{"compound": "orthorhombic YSnI", "space_group": "Pmmn, no. 59", "method": "r2SCAN+rVV10", "density ρ [g/cc]": 4.89, "energy relative to competing phases [meV atom⁻¹]": 252, "cohesion energy [eV per atom]": 3.98, "D(EF) [per eV per atom]": 0.21}
{"compound": "YMgSi", "space_group": "I4/mmm", "system": "(110) surface", "method": "r²SCAN", "γ_surf [J m-2]": 1.12}
{"compound": "hydrogen at 150 °C in rhodium with 1000 ppm added iridium", "method": "GGA-PBE", "Em [eV]": 0.480, "trap binding energy (EB) [eV]": -0.0126}
{"compound": "NV⁻ center in diamond with Ge at the cap and side sites under (+2, +2, +2)% strain", "method": "Our DFT code (r2SCAN)", "zero-phonon transition energy [eV]": 1.726, "Huang-Rhys coupling constant S": 2.32, "Stark dipole Δμz [D]": 2.38}
{"compound": "cubic CaPb₃", "space_group": "Pm3̄m, no. 221", "method": "r2SCAN+rVV10", "net magnetic moment μ [μB/atom]": 0.00}
{"compound": "vacancy–N in 7 µm of silicon, doped to 5e14 cm⁻³", "method": "VASP (PBE, full mesh)", "log₁₀ Jd [A/cm²]": -16.3}
{"compound": "TlCu5Se3", "space_group": "P4/mmm", "method": "r²SCAN", "cell volume per atom [Å³ per atom]": 17.9}
{"compound": "Sr2Ca3Pd2Pb", "space_group": "I-42m", "system": "interstitial H", "method": "r²SCAN", "interstitial hydrogen binding energy [eV]": 0.95, "effective volume of one added hydrogen atom [Å³]": -4.9, "M_tot(host cell + one H atom) − M_tot(host cell) [Bohr magnetons]": 0.00}
{"compound": "cubic K₃VO₄", "space_group": "P2₁3, no. 198", "method": "DD-r2SCANH", "theoretical band gap [eV]": 7.98}
{"compound": "cubic Pt₂ZrIn", "space_group": "Fm3̄m, no. 225", "method": "r²SCAN", "cell volume per atom [Å³ per atom]": 18.1}
{"compound": "Tl-doped SnS (10^17.7 cm⁻³) grown at 360 °C with an anion share of 1", "method": "VASP (PBEsol with hybrid band edges)", "remark": "an upper limit", "log10 of the compensating charge concentration in cm⁻³": 12}
{"compound": "Na-doped SnSe (10^18.85 cm⁻³) grown at 440 °C with an anion share of 1", "method": "VASP (PBEsol with hybrid band edges)", "remark": "in holes, at the solubility limit", "log₁₀ of the upper limit on doping in cm⁻³": 19.90}
{"compound": "wolframite-type GaTaO₄", "method": "r²SCAN", "ΔEf [eV per atom]": -2.69}
{"compound": "GaSb, doped with 10^18.87 cm⁻³ Zn, grown at 400 °C with anion share 0.6", "method": "Our DFT code (r2SCAN)", "log₁₀(p/cm⁻³)": 18.87, "log10 of the solid solubility limit in atoms/cm³": 20.58, "dopant supersaturation [eV]": -0.691}
{"compound": "Be-doped BAs (10^18.5 cm⁻³) grown at 900 °C with an anion share of 1", "method": "Our DFT code (r2SCAN)", "remark": "in holes, at the solubility limit", "log₁₀ of the upper limit on doping in cm⁻³": 19.52}
{"compound": "orthorhombic Ba₂ScBO₅", "space_group": "Ima2, no. 46", "method": "a learned potential, on a structure that the potential relaxed and DFT didn't", "volume after relaxation with a machine-learning interatomic potential instead of DFT [Å³ per atom]": 13.76, "ΔEf with both energy and relaxation from an ML potential instead of DFT [eV per atom]": -3.333, "MLIP energy above competing phases (MLIP-relaxed structure, no DFT relaxation) [meV atom⁻¹]": 34}